Computed values

## CsAlSeS (space group Ama2), +0.5% uniaxial strain along [001]
DFT (r2SCAN) results
remark: without LO-TO splitting
highest phonon wavenumber at q = 0 (without LO–TO splitting): 501 cm^-1

## FeCu₂Ga₄ (space group I4/mmm), ε_biax = -3% in the (100) plane, all other strains zero
DFT (r2SCAN) results
remark: without LO-TO splitting
highest phonon wavenumber at q = 0 (without LO–TO splitting): 336 cm^-1